Simulation summary

At the GW (G0W0@r²SCAN) level, ZrV₂O₇ (Pa3̄, no. 205) shows a computed min. direct gap of 4.68 eV, a spectral weight of the quasiparticle peak at the VBM of 0.72, a renormalisation factor Z at the conduction-band minimum of 0.74, a computed Eg^SOC of 4.65 eV and a computed minimum vertical band gap in the presence of SOC of 4.68 eV. As measured, it has an optical gap of 2.05 eV (ceramic, 298 K, UV-vis absorption).